Simulation summary

a Si dangling bond (backed by three O) with added H near the interface of SiO2 on Si(001) (model 4), 3.3 Å into the amorphous SiO2 from interface 1 by DFT-HSE06 (remark: one site in one model; its depth differs with its charge; a lower structure may be missing; this method missed its lab check) → passivation reaction energy (negative if exothermic) exchanging atoms with H2 molecules (Fermi level at mid-gap of Si) -1.70 eV
germanium (Ge) (space group Fd-3m, no. 227), P substituting for Ge at the 30° Shockley partial, Burgers vector 1/6⟨112⟩, line along ⟨110⟩, glide plane (111), core structure: glide set, with its core atoms paired along the line, one defect per 16.1 Å of line by HSE06 on r2SCAN geometries (remark: the same calculation in r2SCAN missed its lab check in Si; an electronic state is unsure) → binding energy to the dislocation (positive if they attract, charge +1) 0.30 eV
the gas-phase oxidative addition CoCp(CO) + HI → CoHCpI(CO) by r2SCAN-D4//ωB97X-D3(BJ) (remark: the same calculation in ωB97M-V missed its lab check on transition metals' reaction enthalpies) → reaction enthalpy at 298 K -136.5 kJ/mol
initially bare TiN(100), after adsorbing 2.8 F per nm², reaction HF(g) → F(surface) + 1/2 H2(g), 0.71 nm² cell by r2SCAN+rVV10 (remark: not checked against measurements) → mean reaction energy (from zero up to this coverage) -1.80 eV
Mo(C6H6)2 adsorbed on the clean α-MoO3(010) surface, coverage 0.77 per nm², reacted: split into MoC6H6 (on O) and C6H6 (unbound), 6 Mo-C bonds opened by rev-vdW-DF2//r2SCAN+rVV10 (remark: not checked against measurements; electrons probably enter the slab's conduction band, so it's sensitive to the cell and method; other products may be lower) → reactive adsorption energy from the gas (negative if exothermic) -2.43 eV
amorphous In-Zn oxide (In:Zn = 5:1), O atom (bonded to 4 In; 2.84 Å from the defect) at interstitial H (charge +1; as a hydroxyl; nearest metals Zn at 2.6 Å, In at 2.7 Å, Zn at 2.8 Å, In at 2.9 Å and In at 3.2 Å) by LAK on r2SCAN geometries (remark: such values missed their lab check; a learned potential made the glass) → quadrupole coupling C_Q of ¹⁷O -1.98 MHz
Fe (space group Im-3m), N migration by the interstitial mechanism, ferromagnetic, under 1 bar each of NH3 and H2, as if the solution stayed dilute and no compound formed by PBEsol + harmonic transition-state theory on rescaled RPBE geometries and vibrations (remark: the same calculation in RPBE missed its lab check on diffusivities) → log10 of the permeability in atoms/(m s) (100 °C) 2.9, log10 of the permeability in atoms/(m s) (400 °C) 12.2, log10 of the permeability in atoms/(m s) (800 °C) 16.7
Ru3Mn surface alloy on Ru(0001), confined to the top layer by DFT-PBEsol (remark: the added element's arrangement is assumed) → d-band centre of top-layer Mn relative to the Fermi level -0.55 eV, d-band centre of top-layer Ru relative to the Fermi level -1.44 eV
substrate-free brookite-type TiO2 film ((100) orientation, 6 cation layers), Miller indices based on a 9.2 × 5.4 × 5.1 Å unit cell, replacement of 3 O with 2 N, 1 such per 28 Å² cell on each surface by one-shot HSE06 on r2SCAN+rVV10 orbitals and geometries (remark: not checked against measurements; one-shot gaps come out too wide in this compound; the k-mesh can miss a band edge) → electron affinity (mean of both faces) 3.30 eV, calculated band gap (counting any surface states) 3.68 eV
the reaction SiCl* + H* → HCl* + Si* on Si-terminated NbSi2(10-12) by RPBE//rev-vdW-DF2 (remark: not checked against measurements) → reaction energy (each species adsorbed separately) 1.36 eV
pristine W(110), N,N-dimethylaniline adsorbed, 1.13 nm² surface unit cell by transition-state theory on optB88-vdW//r2SCAN+rVV10 (remark: not checked against measurements) → Arrhenius activation energy of molecular desorption (250 °C) 3.02 eV, log10 of the rate constant of molecular desorption in s⁻¹ (150 °C) -15.5, log10 of the rate constant of molecular desorption in s⁻¹ (250 °C) -8.6, log10 of the rate constant of molecular desorption in s⁻¹ (350 °C) -3.9, log10 of the rate constant of molecular desorption in s⁻¹ (450 °C) -0.6
niobium carbide (NbC) (space group Fm-3m, no. 225), H bound to the C vacancy by DFT-r2SCAN (remark: not checked against measurements) → log10 of the vacancies per host atom needed to trap half of the H (100 °C) -28.3, log10 of the vacancies per host atom needed to trap half of the H (400 °C) -15.6, log10 of the vacancies per host atom needed to trap half of the H (800 °C) -9.9
(110) MgF2 surface, reaction Mg* + 2 F* + 2 CH4(g) → Mg vacancy + Mg(CH3)2(g) + 2 HF(g) at a top Mg atom (originally bonded to 5 F), surface unit cell of 1.58 nm² by RPBE//r2SCAN+rVV10 (remark: r2SCAN+rVV10 missed its lab check on which materials etch) → overall reaction energy per atom removed 8.42 eV
HF-induced Si–C bond rupture in Si(OH)F2-CH2SiH3 (a molecular model of SiC or SiCO) in aqueous media, 3 added explicit waters, c(etchant) = 1 mol/L, along the associative path by r2SCAN-D4/SMD//B3LYP-D4 (remark: this method missed its lab check) → Gibbs energy barrier at 25 °C (largest rise from the reactants or any minimum reached first) 131.0 kJ/mol, log10 of the Eyring rate per bond in s⁻¹ (25 °C, 1 mol/L of etchant) -10.2
GaN(10-10)-supported Ru_6 cluster (bare support), lowest-energy isomer identified, without surface reaction by DFT-PBEsol (remark: the same calculation in r2SCAN+rVV10 missed its lab check; a larger cell may hold a lower, longer shape; the flat form isn't level) → binding energy per atom against isolated adatoms (positive if bound) 1.99 eV, energy to detach one atom as an isolated adatom 2.72 eV, energy per atom relative to the bulk metal 2.12 eV, binding energy per atom against free atoms (positive if bound) 5.65 eV, energy to split into adsorbed clusters of 4 and 2 atoms 2.97 eV, energy to split into adsorbed clusters of 3 and 3 atoms 4.92 eV
Sc-substituted AlN in the layered hexagonal phase, kept flat, with Sc at 16.7% cation-site occupancy, epitaxially strained to the (0001) plane of the wurtzite phase at +3% biaxial strain, single Al40Sc8N48 SQS by DFT-PBEsol (remark: not checked against measurements) → lattice constant a 3.283 Å, lattice constant c 4.305 Å
bare monoclinic HfO2(-111), O atom (bonded to C, and to Hf of the surface; O-C 1.17 Å, O-surface Hf 2.48 Å; one of 2 alike) of intact adsorbed Mo(CO)6, coverage 0.76 per nm² by r2SCAN ΔSCF on r2SCAN+rVV10 geometries (remark: its lab check passed, but had no case like this) → core-level O 1s binding energy (from the vacuum level of the adsorbate-free surface, calibrated to one measured line) 538.08 eV, core-level O 1s binding-energy shift (relative to the substrate's own line) 2.60 eV, initial-state part of the O 1s shift (relative to the substrate's own line) 2.14 eV, final-state (screening) part of the O 1s shift (relative to the substrate's own line) 0.46 eV
amorphous SiBCN with 8% H (modelled as Si28B24N54C8H10), reaction Si-N + NH3 → Si-NH2 + H-N of one molecule with one Si-N bond, at one 1.84 Å bond picked for a low transition state and for a low product, with the attacked Si bonded to 4 N, and the leaving N to 3 Si at angles of 108° and 129° to the bond, at the transition state by r2SCAN+rVV10 (remark: the glass is a bond-switching model) → imaginary wavenumber with the rest of the glass held still 222 cm-1, distance from the attacked Si to the leaving N 2.88 Å, distance from the attacked Si to the molecule's N 1.91 Å, distance from the molecule's N to the transferred H 1.04 Å, distance from the leaving N to the transferred H 2.01 Å
clean RuAl(110), surface Al atom (bonded to 6 Ru and 3 Al, and to Ti of the adsorbate; 0.2 Å below the adsorbate-free surface's top heavy atom; one of 2 alike) beside intact adsorbed TiI4, adsorbed at an areal density of 1.00/nm² by r2SCAN ΔSCF on r2SCAN+rVV10 geometries (remark: its lab check passed, but had no case like this; partly dissociated, with a bond stretched by over 18%; its calibration, in a metal, may not carry over; at best metastable, as a reacted form is lower) → core-level Al 2p3/2 binding energy (from the Fermi level, calibrated to one measured line) 71.53 eV
α-quartz SiO2 (space group P3221), B on Si's site next to C on Si's site, charge 0, C1 symmetry, local vibrational mode: the highest of 6, mainly a stretch of O-C by HSE06 at r2SCAN's lattice (remark: its lab check passed, but had no case like this) → harmonic wavenumber 1842 cm-1
the gas-phase dissociative ionization e⁻ + C2HCl3 → CCl2CH⁺ (rearranged) + Cl + 2 e⁻, parent molecule: trichloroethylene by r2SCAN-D4//ωB97X-D3(BJ) → thermochemical threshold energy at 0 K 12.40 eV
gaseous Se(SH)2 by PBE0-D3(BJ) → Se-S distance (centre to ligand) 2.189 Å, intrinsic atomic orbital charge on the central Se 0.11 e, Bader charge on the central Se 0.25 e
zinc oxide (ZnO), substitutional Ag impurity at the Zn site, M_tot = 1 μ_B at q = 0, M_tot = 0 μ_B at q = -1 by DFT-HSE06 → transition level above valence band (0/-1) 1.14 eV, transition level below conduction band (0/-1) 1.41 eV [measured: ZnO (P63mc): defect level above the valence band 200 meV (for Ag, acceptor, approximate), defect level below the conduction band 0.23 eV (for Ag, acceptor, Zn site)]
SiH3N(CH3)2 on the (111) surface of molybdenum by optB88-vdW//rev-vdW-DF2 (remark: the same calculation in rev-vdW-DF2 missed its lab check on binding energies; some starts fell apart, so it may be short-lived) → harmonic free energy of adsorption at 10 Pa (200 °C) -0.91 eV, harmonic free energy of adsorption at 10 Pa (300 °C) -0.63 eV, harmonic free energy of adsorption at 10 Pa (400 °C) -0.36 eV
pristine Cu(111), RuO4 adsorbed on a full inhibitor layer of ethanol (bound by EtOH → C2H5O* + ½ H2; 4.7 per nm²), less one molecule per cell,, 1.48 nm² surface unit cell by r2SCAN+rVV10 (remark: the inhibitors move aside, over an unknown barrier) → shortest distance from the molecule's O to the surface's Cu 1.97 Å, height of the precursor's Ru above the undisturbed layer's top heavy atom -0.7 Å, net Bader charge of the adsorbed molecule -2.09 e
gas-phase reaction AlH2 → AlH + H by a collision-limit estimate on r2SCAN-D4//PBE0-D3(BJ) (remark: not checked against measurements) → log10 of an upper bound on the high-pressure rate constant in s⁻¹ (200 °C) -10.2, log10 of an upper bound on the high-pressure rate constant in s⁻¹ (300 °C) -5.7, log10 of an upper bound on the high-pressure rate constant in s⁻¹ (400 °C) -2.6
non-crystalline In–Ga–Zn oxide with [In]:[Ga]:[Zn] = 4:1:1, O atom (neighbours Ga at 1.86 Å (which has 4 O), In at 2.10 Å (5 O), In at 2.20 Å (6 O); 2.3 Å from the defect) at interstitial H (charge 0; as H on metal; nearest metals In at 2.2 Å, In at 2.6 Å, Ga at 2.6 Å, In at 2.7 Å and In at 3.0 Å) by DFT-r2SCAN (remark: a learned potential made the glass; the structure isn't a minimum in HSE06; this form is never the stable one in HSE06) → isotropic ¹⁷O hyperfine coupling -22.2 MHz, principal ¹⁷O hyperfine value (smallest in size) -9.9 MHz, principal ¹⁷O hyperfine value (middle in size) -10.3 MHz, principal ¹⁷O hyperfine value (largest in size) -46.4 MHz
a free-standing (211) film of 4 cation layers cut from antipolar orthorhombic (Pbca) ZrO2, indexed on a 10.1 × 5.3 × 5.1 Å cell, bare by one-shot HSE06 on r2SCAN+rVV10 orbitals and geometries (remark: not checked against measurements; the k-mesh can miss a band edge) → electron affinity (from the bulk band edge, mean of both faces) 2.63 eV
H2 on O/Rh(111) at an O precoverage of 7.9 atoms/nm², 1.01 nm² surface supercell by optB88-vdW//rev-vdW-DF2 (remark: the same calculation in rev-vdW-DF2 missed its lab check on clean surfaces; it may split as it lands; it binds differently on the clean surface) → change in adsorption energy from the clean surface (positive if weaker) 0.29 eV
gaseous InCl3(PH3), name: trichloro(phosphine)indium by r2SCAN-D4//ωB97X-D3(BJ) (remark: not checked against measurements) → vertical ionization energy 10.16 eV, vertical electron affinity 0.52 eV, adiabatic electron affinity (the anion is in loosely held pieces) 1.95 eV, anion vertical detachment energy (the anion is in loosely held pieces) 3.59 eV
Ca/Ta co-substituted rutile TiO2 (1 Ca and 2 Ta per 8 f.u., each replacing one Ti), lowest-energy config. found, zero-stress cell, s.g. Cm, ideal-rutile axes a ≤ b, monodomain, const. strain, 0 K by DFT-PBEsol (remark: the same calculation in r2SCAN+rVV10 missed its lab check; the cell is polar, so this may be a frozen ferroelectric's response; undoped rutile TiO2 comes out much too soft) → mean static permittivity 106, static permittivity along a 113, static permittivity along b 113, static permittivity along c 92.7
gas-phase reaction HfF4(thf) → HfF4 + THF, thf: tetrahydrofuran by r2SCAN-D4//PBE0-D3(BJ) (remark: not checked against measurements) → bond dissociation enthalpy at 298 K 95.4 kJ/mol